DFT results

fcc Ir(100) with a flat, clean surface, primitive surface cell | r²SCAN + Boltzmann transport (remark: this method missed its lab check) | diffuseness 1 - p of electron scattering (share of drift momentum lost, 0 if specular) 0.277 | added resistivity times thickness per surface of a thick film 2.05 μΩ cm nm | diffuseness 1 - p of electron scattering (share of drift momentum lost, 0 if specular) (before relaxation) 0.284 | added resistivity times thickness per surface of a thick film (if it were fully diffuse) 7.41 μΩ cm nm
H-adsorbed hcp Ru(11-20) surface with one H adatom per surface cell, lateral cell area of 80 Å² | LAK + Boltzmann transport (remark: the same calculation in r2SCAN missed its lab check) | diffuseness 1 - p of electron scattering (share of drift momentum lost, 0 if specular) 0.705 | added resistivity times thickness per surface of a thick film (averaged over current directions) 5.41 μΩ cm nm | added resistivity times thickness per surface of a thick film (current along [0001]) 2.79 μΩ cm nm | added resistivity times thickness per surface of a thick film (current along [1-100]) 8.03 μΩ cm nm | diffuse-scattering cross-section per defect 4.7 Å² | rise in resistivity times thickness over the clean surface's, scaled to one defect per nm² 0.36 μΩ cm nm
atomically rough fcc Rh(111) (Rh adatoms on random lattice sites, θ = 0.25 ML), mean of 2 realizations, slab cross-section 100 Å² | r²SCAN + Boltzmann transport (remark: this method missed its lab check) | diffuseness 1 - p of electron scattering (share of drift momentum lost, 0 if specular) 0.878 | added resistivity times thickness per surface of a thick film 4.56 μΩ cm nm
bcc Mo(211) surface with one Si adatom per surface cell, lateral cell area of 146 Å² | PBEsol + Boltzmann transport (remark: the same calculation in r2SCAN missed its lab check) | diffuseness 1 - p of electron scattering (share of drift momentum lost, 0 if specular) 0.611 | added resistivity times thickness per surface of a thick film (averaged over current directions) 6.81 μΩ cm nm | added resistivity times thickness per surface of a thick film (current along [1-1-1]) 6.02 μΩ cm nm | added resistivity times thickness per surface of a thick film (current along [01-1]) 7.59 μΩ cm nm | diffuse-scattering cross-section per defect 26.8 Å² | rise in resistivity times thickness over the clean surface's, scaled to one defect per nm² 2.99 μΩ cm nm
Al-terminated CsCl-type NiAl(100) with 6.9 N atoms per nm², deposited at random and annealed, mean of 2 samples, 131 Å² surface cell | PBEsol + Boltzmann transport (remark: the same calculation in r2SCAN missed its lab check on pure metals) | diffuseness 1 - p of electron scattering (share of drift momentum lost, 0 if specular) 0.797 | added resistivity times thickness per surface of a thick film 9.14 μΩ cm nm
CsCl-type RhAl(110) with one adsorbed C atom per cell, 100 Å² surface cell | PBEsol + Boltzmann transport (remark: the same calculation in r2SCAN missed its lab check on pure metals; a wider cell would probably scatter more) | diffuseness 1 - p of electron scattering (share of drift momentum lost, 0 if specular) 0.464 | added resistivity times thickness per surface of a thick film (averaged over current directions) 12.85 μΩ cm nm | added resistivity times thickness per surface of a thick film (current along [001]) 14.80 μΩ cm nm | added resistivity times thickness per surface of a thick film (current along [1-10]) 10.86 μΩ cm nm | diffuse-scattering cross-section per defect 36.3 Å² | rise in resistivity times thickness over the clean surface's, scaled to one defect per nm² 10.07 μΩ cm nm
bcc W(100) surface with one Si adatom per surface cell, lateral cell area of 161 Å² | r²SCAN + Boltzmann transport (remark: this method missed its lab check; the bare face reconstructs in this cell) | diffuseness 1 - p of electron scattering (share of drift momentum lost, 0 if specular) 0.641 | added resistivity times thickness per surface of a thick film 12.47 μΩ cm nm | diffuse-scattering cross-section per defect 34.5 Å² | rise in resistivity times thickness over the clean surface's, scaled to one defect per nm² 6.71 μΩ cm nm
Pd/Si-terminated Fe2P-type Pd2Si(10-10) with a flat, clean surface, 1×1 lateral periodicity | r²SCAN + Boltzmann transport (remark: this method missed its lab check on pure metals) | diffuseness 1 - p of electron scattering (share of drift momentum lost, 0 if specular) 0.389 | added resistivity times thickness per surface of a thick film (averaged over current directions) 11.93 μΩ cm nm | added resistivity times thickness per surface of a thick film (current along [0001]) 5.44 μΩ cm nm | added resistivity times thickness per surface of a thick film (current along [1-210]) 18.42 μΩ cm nm | diffuseness 1 - p of electron scattering (share of drift momentum lost, 0 if specular) (before relaxation) 0.387 | added resistivity times thickness per surface of a thick film (if it were fully diffuse) 30.64 μΩ cm nm
CsCl-type IrAl(110) roughened by a compact island of about half a monolayer of its own atoms, lateral cell area of 101 Å² | r²SCAN + Boltzmann transport (remark: this method missed its lab check on pure metals; a wider cell would probably scatter more) | diffuseness 1 - p of electron scattering (share of drift momentum lost, 0 if specular) 0.450 | added resistivity times thickness per surface of a thick film (averaged over current directions) 19.54 μΩ cm nm | added resistivity times thickness per surface of a thick film (current along [001]) 17.45 μΩ cm nm | added resistivity times thickness per surface of a thick film (current along [1-10]) 21.53 μΩ cm nm
clean, atomically flat CsCl-type RuAl(211) surface, 1×1 lateral periodicity | LAK + Boltzmann transport (remark: the same calculation in r2SCAN missed its lab check on pure metals) | diffuseness 1 - p of electron scattering (share of drift momentum lost, 0 if specular) 0.759 | added resistivity times thickness per surface of a thick film (averaged over current directions) 8.38 μΩ cm nm | added resistivity times thickness per surface of a thick film (current along [01-1]) 7.37 μΩ cm nm | added resistivity times thickness per surface of a thick film (current along [1-1-1]) 9.38 μΩ cm nm | diffuseness 1 - p of electron scattering (share of drift momentum lost, 0 if specular) (before relaxation) 0.791 | added resistivity times thickness per surface of a thick film (if it were fully diffuse) 11.03 μΩ cm nm
L12 Al3Lu(111) with one adsorbed F atom per cell, 120 Å² surface cell | r²SCAN + Boltzmann transport (remark: this method missed its lab check on pure metals) | diffuseness 1 - p of electron scattering (share of drift momentum lost, 0 if specular) 0.671 | added resistivity times thickness per surface of a thick film 14.74 μΩ cm nm | diffuse-scattering cross-section per defect 3.7 Å² | rise in resistivity times thickness over the clean surface's, scaled to one defect per nm² 0.81 μΩ cm nm
clean, flat fcc Cu(331) surface, 1×1 lateral periodicity | LAK + Boltzmann transport (remark: the same calculation in r2SCAN missed its lab check) | diffuseness 1 - p of electron scattering (share of drift momentum lost, 0 if specular) 0.340 | added resistivity times thickness per surface of a thick film (averaged over current directions) 4.34 μΩ cm nm | added resistivity times thickness per surface of a thick film (current along [1-10]) 1.48 μΩ cm nm | added resistivity times thickness per surface of a thick film (current along [11-6]) 7.19 μΩ cm nm | diffuseness 1 - p of electron scattering (share of drift momentum lost, 0 if specular) (before relaxation) 0.341 | added resistivity times thickness per surface of a thick film (if it were fully diffuse) 12.75 μΩ cm nm